Simulation summary

Formula & Space group & Case & Theory & Remark & Formation enthalpy [eV] \\
\hline
HCoO2 & R-3m & neutral H vacancy, 64-atom cell, from the pure elements & DFT-HSE06 & doubtful: it includes the strain energy of another functional's geometry & 2.95 \\
Sc$_3$Cu$_4$Sn$_2$ & P31m, #157 & neutral copper vacancy (6-fold site), 27-site supercell, all Δμ = 0 relative to the elemental phases & DFT-r2SCAN & - & 1.49 \\
Y2Cu3InGa4 & P-4m2 & neutral In-on-Y antisite, 30-atom cell, from the pure elements & DFT-r2SCAN & - & 3.46 \\
TiNb4TaC6 & P1 & neutral C vacancy (next to 5 Nb and 1 Ti), 36-atom cell, from the pure elements & DFT-PBEsol & doubtful: it relaxed to a cell whose proportions differ from the given one's by over 8% & 0.15 \\
La$_5$Ga$_2$Sn & I4/mcm, #140 & neutral gallium on the tin site, 32-site supercell, all Δμ = 0 relative to the elemental phases & DFT-HSE06 & doubtful: it includes the strain energy of another functional's geometry & 1.00 \\
ZrTi$_5$C$_6$ & C2/m, #12 & neutral carbon vacancy (site 1 of 2), 36-site supercell, all Δμ = 0 relative to the elemental phases & DFT (LDA) & doubtful: it includes the strain energy of another functional's geometry & 0.77 \\
Ta2WV3C6 & C2/m & neutral Ta vacancy, 24-atom cell, from the pure elements & PET-OMAD-S (machine-learned potential) & - & 4.24 \\
YZnRhGe2 & I-4m2 & neutral Rh vacancy, 25-atom cell, from the pure elements & DFT (LDA) & doubtful: it includes the strain energy of another functional's geometry & 1.48 \\
CuBiHfS4 & Imma & neutral Hf-on-Bi antisite, 28-atom cell, from the pure elements & PET-OMat-S (machine-learned potential) & - & -3.47 \\
LaPd$_6$Bi & P4/mmm, #123 & neutral palladium vacancy (next to 4 La and 8 Pd), 32-site supercell, all Δμ = 0 relative to the elemental phases & DFT-PBEsol & - & 1.34 \\
TiPt$_9$Pd$_2$ & P4/mmm, #123 & neutral titanium on the platinum site (site 1 of 4), 24-site supercell, all Δμ = 0 relative to the elemental phases & DFT-r2SCAN & - & -1.04 \\
Zr8CO3 & C2/m & neutral C interstitial, 36-atom cell, from the pure elements & DFT-HSE06 & doubtful: it includes the strain energy of another functional's geometry & -1.57 \\
TaNbPd & P4/nmm, #129 & neutral niobium on the tantalum site, 24-site supercell, all Δμ = 0 relative to the elemental phases & rMS-RPBEl & doubtful: it includes the strain energy of another functional's geometry & 0.09 \\
SrLaTi2O6 & I-42m & neutral La-on-Ti antisite, 40-atom cell, from the pure elements & DFT-r2SCAN & doubtful: the cell, or its vacuum, may be too small for this result & 2.97 \\
KBaTa$_2$O$_6$ & Fm$\bar{3}$m, #225 & neutral interstitial nitrogen atom, 30-site supercell, all Δμ = 0 relative to the elemental phases & DFT-r2SCAN & - & 3.19 \\
PtTiNb$_2$S$_8$ & P3m1, #156 & neutral platinum on the sulfur site (site 2 of 8), 36-site supercell, all Δμ = 0 relative to the elemental phases & MACE-MPA-0 (machine-learned potential) & doubtful: it includes the strain energy of another functional's geometry & 1.63 \\
Ga6Al2P5Sb3 & R3m & neutral P-on-Al antisite (site 2 of 2), 48-atom cell, from the pure elements & DFT-PBEsol & - & 1.62 \\
Hg2ZnSTe2 & Cm & neutral Hg vacancy (site 1 of 4), 36-atom cell, from the pure elements & DFT-r2SCAN & doubtful: it includes the strain energy of another functional's geometry & 0.61 \\
InGa$_6$AlN$_8$ & F$\bar{4}$3m, #216 & neutral aluminum on the gallium site, 32-site supercell, all Δμ = 0 relative to the elemental phases & DFT-HSE06 & doubtful: it includes the strain energy of another functional's geometry & -1.83 \\
Zr$_2$Ta$_2$WC$_5$ & C2/m, #12 & neutral zirconium vacancy, 30-site supercell, all Δμ = 0 relative to the elemental phases & rev-vdW-DF2 & doubtful: it includes the strain energy of another functional's geometry & 5.71 \\
La$_2$Au$_3$Ga$_5$ & P$\bar{4}$m2, #115 & neutral lanthanum on the gallium site (site 1 of 4), 30-site supercell, all Δμ = 0 relative to the elemental phases & SCAN+rVV10 & doubtful: it includes the strain energy of another functional's geometry & -0.47 \\
Ca$_4$RhPd$_3$ & P4/mmm, #123 & neutral palladium vacancy (site 2 of 3), 32-site supercell, all Δμ = 0 relative to the elemental phases & LAK & doubtful: it includes the strain energy of another functional's geometry & 1.12 \\
HfV$_3$C$_4$ & R$\bar{3}$m, #166 & neutral vanadium vacancy (site 1 of 2), 32-site supercell, all Δμ = 0 relative to the elemental phases & DFT-HSE06 & doubtful: it includes the strain energy of another functional's geometry & 6.25 \\
Ga$_7$AlAs$_2$Sb$_6$ & Pm, #6 & neutral gallium vacancy (site 7 of 7), 32-site supercell, all Δμ = 0 relative to the elemental phases & PET-OMat-S (machine-learned potential) & - & 2.07 \\